Calculations on monoclinic AgPdSe4 [No. 13] with DFT-r2SCAN yield a mean Bader basin volume V_Bader of Ag of 19.5 Å3, a mean Bader basin volume V_Bader of Pd of 18.5 Å3 and a mean Bader basin volume V_Bader of Se of 24.3 Å3.